Calculated properties

crystal  symmetry  system  method  result
chalcopyrite lithium selenogallate  -  -  the study of doping limits (r2SCAN+rVV10, against HSE06's band edges)  E_CBM − E_pin for n-type doping 0.64 eV; p-type dopability limit above the valence band edge 0.30 eV; larger of the n-type and p-type doping limits 0.64 eV
tetragonal Ti₅In₂Al  I4/mcm, #140  -  r2SCAN+rVV10  shear modulus 64 GPa; E 161 GPa
tetragonal Mg₂Ni₄C  I4₁/amd, #141  -  DFT (PBEsol)  mass per unit volume 6.10 g/cm^3; formation energy with respect to competing phases 37 meV atom⁻¹; electronic density of states at the Fermi level N(E_F) 0.56 per eV per atom
trigonal BaBAsO₅  P3₁21, #152  (101̄0) slab  r2SCAN meta-GGA  CBM depth below vacuum (semi-local functional) 2.71 eV; semilocal IP 7.29 eV